r2SCAN predicts that LaPd₂Au (P4/mmm) has a ρλ along the worst axis of 25.7 ×10⁻¹⁶ Ω m². r2SCAN predicts that Ti₂ZnGa (Fm3̄m) has an interband ε2 at 3 eV of 14 and an interband ε2 at 5 eV of 6.6. r2SCAN predicts that LaPdPtGa₂ (P4/nmm) has a ⟨q_Bader⟩(La) of 1.65 e, a ⟨q_Bader⟩(Pd) of -0.79 e, a ⟨q_Bader⟩(Pt) of -1.53 e and a ⟨q_Bader⟩(Ga) of 0.33 e. r2SCAN gives HfCuSi₂ (P4/nmm) a plasma frequency of 4.44 eV, a square root of the mean-square Fermi velocity of 5.78 ×10⁵ m/s, a ρλ of 15.3 ×10⁻¹⁶ Ω m², a minimum plasma energy ħω_p of 3.66 eV, a largest principal value of ωp of 4.78 eV and a resistivity–mean free path product along the best axis of 13.4 ×10⁻¹⁶ Ω m². r2SCAN predicts that Ga3Sn5 (P4/mmm) has a wavelength of the reflectance dip of 510 nm and a reflectance at the dip minimum of 83 %. r2SCAN gives Sc₃Cu₂Cd (P4/mmm) a plasma frequency of 4.87 eV, a square root of the mean-square Fermi velocity of 5.18 ×10⁵ m/s, a ρλ of 10.9 ×10⁻¹⁶ Ω m², a minimum plasma energy ħω_p of 4.76 eV, a largest principal value of ωp of 4.93 eV and a resistivity–mean free path product along the best axis of 10.7 ×10⁻¹⁶ Ω m². HSE06 predicts that ordered KHg₀.₅Zn₁.₅F₆ (C2/m) has a largest sphere-integrated Hg moment magnitude of 0.32 μB, a largest sphere-integrated F moment magnitude of 0.18 μB and a largest sphere-integrated Zn moment magnitude of 0.14 μB. r2SCAN+U predicts that NaNpCl₅ (C2/c) has a zz component of the Na electric-field-gradient tensor in its principal axis system of -0.48 ×10²¹ V/m², an EFG asymmetry parameter η at the Na site of 0.58, a size of the Na NMR quadrupolar coupling CQ of 1.20 MHz and a highest zero-field quadrupole resonance frequency of the Na nuclei of 0.630 MHz.